CsO4I (space group F-43m) / PBEsol / Poisson's ratio (Voigt–Reuss–Hill average) 0.320 / polycrystalline longitudinal elastic wave velocity v_l 2.048 km/s / transverse sound velocity v_t of the polycrystalline aggregate 1.053 km/s / θ_D from the mean sound velocity 120.2 K
antifluorite potassium selenide / PBEsol / Poisson's ratio (Voigt–Reuss–Hill average) 0.285 / polycrystalline longitudinal elastic wave velocity v_l 3.513 km/s / transverse sound velocity v_t of the polycrystalline aggregate 1.926 km/s / θ_D from the mean sound velocity 192.1 K
Ba2TiPtO6 (space group Fm-3m) / PBEsol / Poisson's ratio (Voigt–Reuss–Hill average) 0.275 / polycrystalline longitudinal elastic wave velocity v_l 6.200 km/s / transverse sound velocity v_t of the polycrystalline aggregate 3.452 km/s / θ_D from the mean sound velocity 491.1 K
ZrNH (space group F-43m) / PBEsol / Poisson's ratio (Voigt–Reuss–Hill average) 0.283 / polycrystalline longitudinal elastic wave velocity v_l 7.723 km/s / transverse sound velocity v_t of the polycrystalline aggregate 4.250 km/s / θ_D from the mean sound velocity 648.8 K
NbMo (space group Imma) / PBEsol / Poisson's ratio (Voigt–Reuss–Hill average) 0.333 / polycrystalline longitudinal elastic wave velocity v_l 6.006 km/s / transverse sound velocity v_t of the polycrystalline aggregate 3.003 km/s / θ_D from the mean sound velocity 395.4 K; vs experiment: Nb0.5Mo0.5 (alloy, bcc, Im-3m): Debye temperature 380 K (calorimetric)
Ca3SbBr3 (space group Pm-3m) / PBEsol / Poisson's ratio (Voigt–Reuss–Hill average) 0.240 / polycrystalline longitudinal elastic wave velocity v_l 4.089 km/s / transverse sound velocity v_t of the polycrystalline aggregate 2.393 km/s / θ_D from the mean sound velocity 250.6 K
CaHe2HfF6 (space group Fm-3m) / PBEsol / Poisson's ratio (Voigt–Reuss–Hill average) 0.319 / polycrystalline longitudinal elastic wave velocity v_l 5.026 km/s / transverse sound velocity v_t of the polycrystalline aggregate 2.591 km/s / θ_D from the mean sound velocity 347.3 K
Zr2ZnAl (space group Cmmm) / PBEsol / Poisson's ratio (Voigt–Reuss–Hill average) 0.310 / polycrystalline longitudinal elastic wave velocity v_l 5.281 km/s / transverse sound velocity v_t of the polycrystalline aggregate 2.770 km/s / θ_D from the mean sound velocity 350.2 K
Ti6InSn (space group Pm-3) / r2SCAN / Poisson's ratio (Voigt–Reuss–Hill average) 0.320 / polycrystalline longitudinal elastic wave velocity v_l 5.513 km/s / transverse sound velocity v_t of the polycrystalline aggregate 2.836 km/s / θ_D from the mean sound velocity 361.1 K
KTlGeCl6 (space group F-43m) / LDA+SOC / Poisson's ratio (Voigt–Reuss–Hill average) 0.287 / polycrystalline longitudinal elastic wave velocity v_l 3.204 km/s / transverse sound velocity v_t of the polycrystalline aggregate 1.750 km/s / θ_D from the mean sound velocity 203.9 K
Hf3Sn (space group Pm-3n) / rev-vdW-DF2 / Poisson's ratio (Voigt–Reuss–Hill average) 0.351 / polycrystalline longitudinal elastic wave velocity v_l 3.634 km/s / transverse sound velocity v_t of the polycrystalline aggregate 1.740 km/s / θ_D from the mean sound velocity 209.9 K
Sr2ZrAlO6 (space group Fm-3m) / PBEsol / Poisson's ratio (Voigt–Reuss–Hill average) 0.271 / polycrystalline longitudinal elastic wave velocity v_l 7.314 km/s / transverse sound velocity v_t of the polycrystalline aggregate 4.101 km/s / θ_D from the mean sound velocity 587.4 K
Al3NPSb (space group P3m1) / PBEsol / Poisson's ratio (Voigt–Reuss–Hill average) 0.341 / polycrystalline longitudinal elastic wave velocity v_l 5.445 km/s / transverse sound velocity v_t of the polycrystalline aggregate 2.673 km/s / θ_D from the mean sound velocity 336.3 K
La2PdSi (space group Amm2) / PBEsol / Poisson's ratio (Voigt–Reuss–Hill average) 0.362 / polycrystalline longitudinal elastic wave velocity v_l 3.610 km/s / transverse sound velocity v_t of the polycrystalline aggregate 1.681 km/s / θ_D from the mean sound velocity 193.3 K
barium yttrium oxide (space group Fd-3m) / PBEsol / Poisson's ratio (Voigt–Reuss–Hill average) 0.363 / polycrystalline longitudinal elastic wave velocity v_l 5.504 km/s / transverse sound velocity v_t of the polycrystalline aggregate 2.553 km/s / θ_D from the mean sound velocity 331.4 K
IrAgIn2 (space group Pmmm) / PBEsol / Poisson's ratio (Voigt–Reuss–Hill average) 0.390 / polycrystalline longitudinal elastic wave velocity v_l 3.649 km/s / transverse sound velocity v_t of the polycrystalline aggregate 1.547 km/s / θ_D from the mean sound velocity 199.2 K
Ag2CuAl (space group P2/m) / PBEsol / Poisson's ratio (Voigt–Reuss–Hill average) 0.362 / polycrystalline longitudinal elastic wave velocity v_l 4.582 km/s / transverse sound velocity v_t of the polycrystalline aggregate 2.130 km/s / θ_D from the mean sound velocity 289.6 K
Zr2NiP (space group Amm2) / PBEsol / Poisson's ratio (Voigt–Reuss–Hill average) 0.278 / polycrystalline longitudinal elastic wave velocity v_l 6.343 km/s / transverse sound velocity v_t of the polycrystalline aggregate 3.518 km/s / θ_D from the mean sound velocity 460.6 K
Mo6PtRh (space group Pm-3) / PBEsol / Poisson's ratio (Voigt–Reuss–Hill average) 0.343 / polycrystalline longitudinal elastic wave velocity v_l 5.927 km/s / transverse sound velocity v_t of the polycrystalline aggregate 2.897 km/s / θ_D from the mean sound velocity 392.1 K
Cr2FeIr9 (space group P-3m1) / PBEsol / Poisson's ratio (Voigt–Reuss–Hill average) 0.225 / polycrystalline longitudinal elastic wave velocity v_l 5.730 km/s / transverse sound velocity v_t of the polycrystalline aggregate 3.413 km/s / θ_D from the mean sound velocity 473.2 K
TaRhGe (space group F-43m) / LDA / Poisson's ratio (Voigt–Reuss–Hill average) 0.335 / polycrystalline longitudinal elastic wave velocity v_l 5.195 km/s / transverse sound velocity v_t of the polycrystalline aggregate 2.588 km/s / θ_D from the mean sound velocity 337.2 K
TaCuGaAl (space group Pmmm) / N12 / Poisson's ratio (Voigt–Reuss–Hill average) 0.247 / polycrystalline longitudinal elastic wave velocity v_l 5.385 km/s / transverse sound velocity v_t of the polycrystalline aggregate 3.119 km/s / θ_D from the mean sound velocity 423.1 K
Zr3As (space group Pm-3n) / PBEsol / Poisson's ratio (Voigt–Reuss–Hill average) 0.348 / polycrystalline longitudinal elastic wave velocity v_l 4.752 km/s / transverse sound velocity v_t of the polycrystalline aggregate 2.296 km/s / θ_D from the mean sound velocity 285.1 K
Co4Pd3Pt (space group I4/mmm) / PBEsol / Poisson's ratio (Voigt–Reuss–Hill average) 0.293 / polycrystalline longitudinal elastic wave velocity v_l 5.454 km/s / transverse sound velocity v_t of the polycrystalline aggregate 2.952 km/s / θ_D from the mean sound velocity 419.8 K